First-principles data

According to r²SCAN, for the best-conducting or the mean polarisation, SrMg2In [No. 63] has a ħω_p of the lowest plasmon (most conductive polarisation or polarisation average) of 10.50 eV.
At the r²SCAN, for the best-conducting or the mean polarisation level, PtBeSi [No. 62] (remark: above a zero of ε1 at 1.76 eV that is too damped to count) shows a ħω_p of the lowest plasmon (most conductive polarisation or polarisation average) of 20.87 eV.